Crystal, Case, Method, Remark, Result
elementary step NH3* + F* ⟶ NH2* + HF* on F-precovered Ru(0001) at 11.8 F per nm², simulation cell of 1.02 nm² in the surface plane, harmonic transition-state theory on rev-vdW-DF2, this method missed its lab check on clean surfaces' barriers; an adsorbed state may be short-lived, "log10 of the reverse rate coefficient in s⁻¹ per surface site at 300 °C, for unit coverages of the reacting species 4.5"
decomposition of surface-bound N2O to surface-bound NO and N on Mo(110) with 2.7 coadsorbed CH2CHCH2 per nm², simulation cell of 1.12 nm² in the surface plane, harmonic transition-state theory on r2SCAN+rVV10//rev-vdW-DF2, the same calculation in rev-vdW-DF2 missed its lab check on clean surfaces' barriers, "log10 of the reverse rate coefficient in s⁻¹ per surface site at 300 °C, for unit coverages of the reacting species -9.6; log₁₀ of the reaction probability per gas-surface collision at 300 °C, without blocking by the layer 0.0"
SiH2I2* → SiH2I* + I* on Si-terminated Mo3Si(110) with 8.9 Si/nm² preadsorbed, simulation cell of 1.35 nm² in the surface plane, harmonic transition-state theory on RPBE//rev-vdW-DF2, DFT didn't follow the whole path, "log10 of the reverse rate coefficient in s⁻¹ per surface site at 300 °C, for unit coverages of the reacting species -0.1; log10 of the reaction probability per incident gas molecule at 300 °C -12.9"
Al(C2H5)3 + RuCl2(CO)3 → Al(C2H5)3Cl + RuCl(CO)3 reaction with all species adsorbed on Al/Ru-terminated RuAl(110), -, harmonic transition-state theory on optB88-vdW//rev-vdW-DF2, "the same calculation in rev-vdW-DF2 missed its lab check on barriers; a bond is so stretched that an adsorbate may be little more than its pieces; the barrier may be too low, as DFT didn't follow the whole path", "log10 of the reverse rate coefficient in s⁻¹ per surface site at 300 °C, for unit coverages of the reacting species 5.5"
reaction CHC* → CH* + C* on theta-CuAl2(101) with mixed Al/Cu termination, -, harmonic transition-state theory on RPBE//rev-vdW-DF2, the surface itself rearranges; the saddle has no imaginary mode on a rigid slab, "log10 of the reverse rate coefficient in s⁻¹ per surface site at 300 °C, for unit coverages of the reacting species 6.8"
"SiH3OCH(CH3)2(ads) → SiH2OCH(CH3)2(ads) + H(ads) on C54-TiSi2(131) (Si/Ti termination, a < b < c)", -, harmonic transition-state theory on RPBE//rev-vdW-DF2, -, "log10 of the reverse rate coefficient in s⁻¹ per surface site at 300 °C, for unit coverages of the reacting species 8.0; log10 of the reaction probability per incident gas molecule at 300 °C -0.1"
reaction Ir(EtCp)* → Ir(cyclo[C(CH2CH2)CHCHCHCH])* + H* on Ir(100), -, harmonic transition-state theory on optB88-vdW//rev-vdW-DF2, "the same calculation in rev-vdW-DF2 missed its lab check on barriers; an adsorbate's ring lies on the surface, and has nearly left its metal", "log10 of the reverse rate coefficient in s⁻¹ per surface site at 300 °C, for unit coverages of the reacting species 3.7"
splitting of surface-bound SiH2I2 into adsorbed SiH2I and one iodine adatom on the silicon-terminated (112) face of tetragonal MoSi2 precovered with 8.1 chlorine atoms per square nanometer, simulation cell of 1.24 nm² in the surface plane, harmonic transition-state theory on optB88-vdW//rev-vdW-DF2, "the same calculation in rev-vdW-DF2 missed its lab check on clean surfaces' barriers; the surface itself rearranges; the layer rearranges into a higher form than its reference, and a lower one may exist; the layer rearranges into a lower form than its reference; the layer has a lower arrangement that the search missed; may include a further rebuilding of the surface; the barrier may be too low, as DFT didn't follow the whole path", "log10 of the reverse rate coefficient in s⁻¹ per surface site at 300 °C, for unit coverages of the reacting species 3.9"
*Si3H8 → *SiH3SiHSiH3 + *H on Mo5Si3(110) (Si-terminated), -, harmonic transition-state theory on r2SCAN+rVV10//rev-vdW-DF2, the same calculation in rev-vdW-DF2 missed its lab check on barriers; it probably has a faster way to split; a reactant or product has no intact minimum, "log10 of the reverse rate coefficient in s⁻¹ per surface site at 300 °C, for unit coverages of the reacting species 1.2"
elementary step CH2CHCH2* → CH2CCH2* + H* on δ-phase Ni2Si(100) in the b < a < c axis setting (Ni termination) with Cl pre-adsorbed at 1.9 per nm², simulation cell of 1.05 nm² in the surface plane, harmonic transition-state theory on r2SCAN+rVV10//rev-vdW-DF2, "the same calculation in rev-vdW-DF2 missed its lab check on clean surfaces' barriers; the layer rearranges into a higher form than its reference, and a lower one may exist", "log10 of the reverse rate coefficient in s⁻¹ per surface site at 300 °C, for unit coverages of the reacting species 10.5"
reaction Al(C2H5)(Cp)* → Al(Cp)* + C2H5* on Al-terminated Ni2Al3(10-11), -, harmonic transition-state theory on rev-vdW-DF2, "this method missed its lab check on barriers; the barrier may be far too high, as the path may not begin at the reactant's lowest pose", "log10 of the reverse rate coefficient in s⁻¹ per surface site at 300 °C, for unit coverages of the reacting species 4.8"
reaction IrCp(CO)2* → Ir(cyclo[CCHCHCHCH])(CO)2* + H* on Al/Ir-terminated IrAl(110), -, harmonic transition-state theory on RPBE//rev-vdW-DF2, "an adsorbate's ring lies on the surface, and has nearly left its metal", "log10 of the reverse rate coefficient in s⁻¹ per surface site at 300 °C, for unit coverages of the reacting species 3.3"
"surface reaction Si3H8* → SiH3SiH2SiH2* + H* over PtSi(011), Si-terminated, axes b < a < c, with a preadsorbed Si density of 15.8 per nm²", simulation cell of 1.58 nm² in the surface plane, harmonic transition-state theory on rev-vdW-DF2, this method missed its lab check on clean surfaces' barriers; the surface itself rearranges; the layer rearranges into a lower form than its reference; an adsorbed state may be short-lived; the search may have missed a lower arrangement of the layer, "log10 of the reverse rate coefficient in s⁻¹ per surface site at 300 °C, for unit coverages of the reacting species -5.6"
the reaction CoH(PF3)4* → Co(PF3)4* + H* on Si-terminated CoSi2(111) precovered with 6.1 Si per nm², 1.49 nm² cell, harmonic transition-state theory on optB88-vdW//rev-vdW-DF2, "the same calculation in rev-vdW-DF2 missed its lab check on clean surfaces' barriers; the surface itself rearranges; the barrier may be too low, as DFT didn't follow the whole path", "log10 of the reverse rate coefficient in s⁻¹ per surface site at 300 °C, for unit coverages of the reacting species 1.8"
reaction Zr(CH3O)(MeCp)2(CH3)* → Zr(MeCp)2(CH3)* + CH3O* on Al-terminated D023-ZrAl3(110), -, harmonic transition-state theory on RPBE//rev-vdW-DF2, "the barrier may be too low, as DFT didn't follow the whole path", "log10 of the reverse rate coefficient in s⁻¹ per surface site at 300 °C, for unit coverages of the reacting species 1.3; log10 of the reaction probability per incident gas molecule at 300 °C -16.4"
reaction Rh(acac)(cod)* → Rh(cyclo[CH2CH2CHCHCH2CHCHCH])(acac)* + H* on Rh(211), "acac: acetylacetonate, cod: 1,5-cyclooctadiene", harmonic transition-state theory on RPBE//rev-vdW-DF2, "an adsorbate's ring lies on the surface, and has nearly left its metal", "log10 of the reverse rate coefficient in s⁻¹ per surface site at 300 °C, for unit coverages of the reacting species 0.5"